Simulation summary

Within r²SCAN, Si solute at the Σ9(221)[1-10] STGB in fcc Cu (solute at the most compressed Cu site of the GB, 1 atom per 0.77 nm²) (remark: this method missed its lab check) is found to have a dopant or impurity segregation energy, bulk Cu substitutional site as zero (negative if trapped) of 0.08 eV.